{"formula": "rhombohedral Al3B2As5(11-20) surface", "sg": "#160", "case": "5.6 Å thick", "xc": "rev-vdW-DF2", "ionization potential (IP) [eV]": 4.4}
{"formula": "rhombohedral SnBi2CaO6", "sg": "#146", "case": "Sb-on-Sn substitution, 1-in-4 replacement", "xc": "r2SCAN", "cell parameter a [Å]": 5.901, "unit cell dimension c [Å]": 14.71, "average distance from the dopant site to its 6 nearest neighbors [Å]": 2.008, "relative change in mean atomic volume [%]": -0.291}
{"formula": "L12 InAg3", "case": "Pt-on-In substitution, 1-in-8 replacement", "xc": "PBEsol+SOC", "remark": "doubtful", "substitution energy E_sub [eV]": 0.2}
{"formula": "La4Te2SeS", "sg": "P2/m", "xc": "HSEsol", "calculated band gap [eV]": 0.0}
{"formula": "Ni3Cu", "sg": "R-3m", "case": "(11-20) surface, 4.9 Å film", "xc": "BEEF-vdW", "net magnetization [μ_B/atom]": 0.5}
{"formula": "tetragonal YSr4Se5", "sg": "#87", "case": "Zr-on-Sr substitution, 1-in-16 replacement", "xc": "N12", "density of electronic states g(E) within roughly 0.4 eV on either side of the Fermi level [states/eV per atom]": 0.236}
{"formula": "tetragonal BiPd7Te2(100) surface", "sg": "#139", "case": "6.5 Å thick", "xc": "r2SCAN", "mean distance to the closest neighbouring atom [Å]": 2.675, "film thickness (nucleus to nucleus) [Å]": 5.180, "closest atom–atom distance [Å]": 2.604}
{"formula": "Y2CI2", "case": "nanosheet", "xc": "r2SCAN", "electron affinity (EA) [eV]": 4.5}
{"formula": "AgZnInTe3", "sg": "Cm", "case": "(010) surface, 6.7 Å film", "xc": "HSE06", "mean distance to the closest neighbouring atom [Å]": 2.671, "film thickness (nucleus to nucleus) [Å]": 5.059, "closest atom–atom distance [Å]": 2.575}
{"formula": "orthorhombic PtCuNb16", "sg": "#65", "xc": "PBEsol", "V/N [Å3/atom]": 17}
{"formula": "rhombohedral ZnAu3", "sg": "#166", "case": "Pt-on-Au substitution (next to 9 Au and 3 Zn), dopant: Pt, 16.7%", "xc": "r2SCAN", "cell parameter a [Å]": 2.911, "unit cell dimension c [Å]": 26.85, "average distance from the dopant site to its 12 nearest neighbors [Å]": 2.822, "relative change in mean atomic volume [%]": -2.156}
{"formula": "trigonal NbZrCGe", "sg": "#164", "xc": "r2SCAN", "density of electronic states g(E) within roughly 0.4 eV on either side of the Fermi level [states/eV per atom]": 0.377}